DFT results

[a fit to the RPA's screening (on r2SCAN's bands)] orthorhombic Ga3MgGeN5 in Cmc21: inverse screening length = 1.39 Å⁻¹
[DFT-r2SCAN] Ge5Sb2Te5 in P3m1: formation enthalpy = -0.02 eV atom⁻¹
[DFT-HSE06] BaLaHOF2 in P4/nmm: calculated smallest valence-to-conduction band separation at the same k-point = 3.89 eV, calculated fundamental gap including spin–orbit effects = 3.51 eV
[DFT-r2SCAN] orthorhombic SnGa2ZnN4 in Pmn21, (100) surface: surface formation energy = 1.77 J/m^2